Task: estimate the CCSD(T)//ωB97X-D3(BJ) result for the gas-phase dissociative ionization e⁻ + InMe2(OAc) → InMe(OAc) + CH3⁺ + 2 e⁻ (remark: not checked against measurements).
Answer: thermochemical threshold at 0 K 12.61 eV

Task: estimate the RPBE on r²SCAN geometries result for Li substituting for W in amorphous W₂C (unweighted average over sites) (remark: not checked against measurements; a learned potential made the glass; only 2 sites gave a value; sites were chosen for an easy hop of the host's atom).
Answer: binding energy to a neighboring W vacancy (positive = attractive) -0.47 eV

Task: estimate the DD-r²SCAN result for Ir substituting for Zr in monoclinic ZrO₂ (total spin moment of 2 μB in the +1 charge state and 1 μB in the 0 charge state) (remark: the spin is unsure; such values missed their lab check).
Answer: vertical optical emission energy, conduction band to defect, charge +1 before capture 3.04 eV and vertical defect-to-conduction-band transition energy, initial charge 0 4.79 eV

Q: What does r²SCAN+rVV10 give for Sc,W-codoped polar orthorhombic HfO₂ (Pca2₁) with 6.25% Sc and 3.12% W on the cation sites (fully relaxed, one Hf₂₉Sc₂WO₆₄ SQS, uniform shift-across (SA) switching path through Pbcm, O passing through the cation planes) (remark: not checked against measurements)?
A: The transition-state energy for polarization switching, relative to the initial polar state is 164.5 meV per formula unit, the energy of the switched state referenced to the as-built state, dopants staying on the same sites is 1.4 meV per formula unit and the Psp (half the switching charge along c) is 68.5 μC cm⁻².